{"formula": "Zr₃TiRh₄(1 1 0)", "sg": "P4/mmm", "case": "6.6-Å-thick slab", "xc": "r2SCAN", "density of states within about 0.2 eV of the Fermi level [states/eV per atom]": 0.615}
{"formula": "La₂Ni₂GeAs", "sg": "P6̄m2", "case": "neutral Ge-on-As antisite, 24-atom host supercell, chemical potentials taken from the elemental phases", "xc": "HSE06", "remark": "doubtful: it includes the strain energy of another functional's geometry", "formation energy [eV]": 1.50}
{"formula": "HgPbTe₂", "sg": "P4/mmm", "xc": "PET-OMat-S (machine-learned potential)", "shear modulus (Hill average) [GPa]": 15.42, "Young's modulus (Hill average) [GPa]": 41.17, "energy of mixing from PbTe and HgTe in the Fm-3m structure [meV/atom]": 37.65, "Poisson's ratio (Hill average)": 0.335, "longitudinal speed of sound in a polycrystal [km/s]": 2.710, "transverse speed of sound in a polycrystal [km/s]": 1.350}
{"formula": "Fe₃CoNi₆", "sg": "P2₁/m", "xc": "PET-OMat-S (machine-learned potential)", "volume [Å³/atom]": 11.0}
{"formula": "Pt₃S₂Se₂Te₂", "sg": "P3m1", "case": "N on the Se site (site 1 of 2), 1/8 substitution", "xc": "rev-vdW-DF2", "density of states within about 0.4 eV of the Fermi level [states/eV per atom]": 0.324}
{"formula": "Nb₂Co₃Cu", "sg": "Ama2", "xc": "HSE06", "magnetic moment [μB/atom]": 1.10}
{"formula": "K₄HClBr₂", "sg": "P2/m", "case": "O on the Cl site, 1/4 substitution", "xc": "PBEsol", "net spin moment of the cell [μB]": 1}
{"formula": "TaW2", "sg": "I4/mmm", "case": "neutral Ta-on-W antisite, 27-atom cell", "xc": "r2SCAN", "mean outward shift of the defect site's first shell of neighbours [Å]": 0.020, "largest shift of a host atom [Å]": 0.020}
{"formula": "MgH6Cu3O6Cl2", "sg": "P-3m1", "xc": "LDA", "largest spin moment on one atom [μB]": 0.000}
{"formula": "MoGeO2", "sg": "R-3m", "xc": "PBEsol", "elastic constant C13 [GPa]": 46.28, "elastic constant C33 [GPa]": 408.9, "elastic constant C44 [GPa]": 48.21, "Poisson's ratio (Hill average)": 0.279, "longitudinal speed of sound in a polycrystal [km/s]": 6.155, "transverse speed of sound in a polycrystal [km/s]": 3.410}
{"formula": "Nb₂W₂S₇Te", "sg": "P3m1", "case": "neutral Te-on-S antisite (site 1 of 7), supercell of 36 atoms", "xc": "r2SCAN+D3(BJ)", "mean outward shift of the defect site's first shell of neighbours [Å]": 0.134, "largest shift of a host atom [Å]": 0.175}
{"formula": "GeCu₂O₄", "sg": "C2/c", "case": "S on the O site, 1/16 substitution", "xc": "GW (G₀W₀@r2SCAN)", "theoretical widest gap near the Fermi level [eV]": 2.427, "theoretical gap between filled and empty levels [eV]": 2.427}
{"formula": "Ti₈Zn(1 1 0)", "sg": "I4/mmm", "case": "12.2-Å-thick slab", "xc": "PBEsol", "work function [eV]": 4.19}
{"formula": "calcite-type FeBO₃", "case": "neutral O-site vacancy, supercell of 40 atoms", "xc": "PBEsol", "mean outward shift of the defect site's first shell of neighbours [Å]": 0.584, "largest shift of a host atom [Å]": 0.588}
{"formula": "Lu₂MoO₆(1 0 1)", "sg": "I4̄2m", "case": "15.4-Å-thick slab", "xc": "HSE06", "mean distance to the nearest neighbour [Å]": 1.936, "distance between the film's outermost nuclei [Å]": 14.32, "shortest distance between two atoms [Å]": 1.682}
{"formula": "Mn₂VGeN", "sg": "I4/mcm", "xc": "LAK", "remark": "doubtful", "theoretical band gap [eV]": 0.00}